{"formula": "orthorhombic CuAuLa2", "sg": "Pmc2_1", "xc": "TM", "remark": "doubtful: it includes the strain energy of another functional's geometry", "enthalpy of formation [eV/atom]": -0.38}
{"formula": "MgZn2-type Os2Pu", "xc": "DFT-LDA", "enthalpy of formation [eV/atom]": -0.13}
{"formula": "tetragonal MgPb3S4", "sg": "P4/mmm", "xc": "MS-B86bl", "enthalpy of formation [eV/atom]": -0.61}
{"formula": "NaScSe2", "sg": "P3m1", "xc": "DFT (PBEsol)", "enthalpy of formation [eV/atom]": -1.50}
{"formula": "Pd5GeP", "sg": "P4/mmm", "xc": "PET-OMAD-S (machine-learned potential)", "enthalpy of formation [eV/atom]": -0.50}
{"formula": "TiCrSb", "sg": "Pnma", "xc": "DFT (PBEsol)", "enthalpy of formation [eV/atom]": -0.16}
{"formula": "tetragonal Ru3Nb", "sg": "I4/mmm", "xc": "r2SCAN meta-GGA", "enthalpy of formation [eV/atom]": -0.10}
{"formula": "rhombohedral InLuC3N6", "sg": "R3", "xc": "WC", "remark": "doubtful: it includes the strain energy of another functional's geometry", "enthalpy of formation [eV/atom]": -0.33}
{"formula": "tetragonal Zn2CoSc3", "sg": "P4/mmm", "xc": "PET-OMat-S (machine-learned potential)", "enthalpy of formation [eV/atom]": -0.37}
{"formula": "Ta2VS2Se4", "sg": "P3m1", "xc": "rev-vdW-DF2", "enthalpy of formation [eV/atom]": -0.84}
{"formula": "tetragonal Pd6MnNb", "sg": "P4/mmm", "xc": "HSE06 hybrid DFT", "enthalpy of formation [eV/atom]": -0.61}
{"formula": "rhombohedral In4HgAs4Te", "sg": "R3m", "xc": "MACE-MPA-0+D3(BJ) (machine-learned potential)", "enthalpy of formation [eV/atom]": -0.15}
{"formula": "orthorhombic PtPdLaGe2", "sg": "F222", "case": "atomic ordering with F222 symmetry", "xc": "MACE-MPA-0 (machine-learned potential)", "enthalpy of formation [eV/atom]": -0.89}
{"formula": "Cu2AlBS4", "sg": "Aem2", "xc": "DFT (PBEsol)", "enthalpy of formation [eV/atom]": -0.58}
{"formula": "SrCu3O4", "sg": "Cmmm", "xc": "r2SCAN-L", "remark": "doubtful: it includes the strain energy of another functional's geometry", "enthalpy of formation [eV/atom]": -1.30}
{"formula": "GaSiTe3", "sg": "C2/m", "xc": "r2SCAN+D3(BJ)", "enthalpy of formation [eV/atom]": -0.18}
{"formula": "hexagonal YPo", "sg": "P6_3/mmc", "xc": "PET-MAD-S 1.6 (machine-learned potential)", "enthalpy of formation [eV/atom]": -1.07}
{"formula": "trigonal B3NAs2", "sg": "P3m1", "xc": "DFT (PBEsol)", "enthalpy of formation [eV/atom]": 0.13}
{"formula": "Ta3As2", "sg": "P4/m", "xc": "rSCAN", "remark": "doubtful: it includes the strain energy of another functional's geometry", "enthalpy of formation [eV/atom]": -0.47}
{"formula": "monoclinic BiAgRbCs", "sg": "P2_1/m", "xc": "PET-MAD-S 1.6 (machine-learned potential)", "enthalpy of formation [eV/atom]": -0.42}
{"formula": "tetragonal Mg4Ca3BaP4H4", "sg": "I4mm", "xc": "PET-OMAD-S (machine-learned potential)", "enthalpy of formation [eV/atom]": -0.78}
{"formula": "tetragonal Ga2Fe2RhIrHf2", "sg": "P-4m2", "xc": "TPSS", "remark": "doubtful: it includes the strain energy of another functional's geometry", "enthalpy of formation [eV/atom]": -0.64}
{"formula": "GaVO4", "sg": "P2/c", "xc": "r2SCAN meta-GGA", "enthalpy of formation [eV/atom]": -2.33}
{"formula": "trigonal PbSr5Te6", "sg": "P-31m", "xc": "MS2", "enthalpy of formation [eV/atom]": -1.54}
{"formula": "trigonal SnTiS2Se2", "sg": "P-3m1", "xc": "SCAN+rVV10", "enthalpy of formation [eV/atom]": -0.89}
{"formula": "In4Al3P2As5", "sg": "R3m", "xc": "PET-MAD-S 1.6 (machine-learned potential)", "enthalpy of formation [eV/atom]": -0.46}
{"formula": "orthorhombic Pd4Ni3La2", "sg": "Fmmm", "xc": "MACE-MPA-0 (machine-learned potential)", "enthalpy of formation [eV/atom]": -0.53}
{"formula": "rhombohedral HgZnSc6N2", "sg": "R32", "xc": "DFT (PBEsol)", "enthalpy of formation [eV/atom]": -1.15}
{"formula": "tetragonal Sn5Ge3O8", "sg": "P4mm", "case": "P4mm ordering, 17% unlike pairs", "xc": "DFT-LDA", "remark": "doubtful: it includes the strain energy of another functional's geometry", "enthalpy of formation [eV/atom]": -1.45}
{"formula": "triclinic Cd2As2O7", "sg": "P-1", "xc": "MACE-MPA-0 (machine-learned potential)", "enthalpy of formation [eV/atom]": -1.40}
{"formula": "Y4O3", "sg": "I4/mmm", "xc": "revTPSS", "remark": "doubtful: it includes the strain energy of another functional's geometry", "enthalpy of formation [eV/atom]": -2.50}
{"formula": "cubic MgKCl3", "xc": "DFT (PBEsol)", "enthalpy of formation [eV/atom]": -1.96}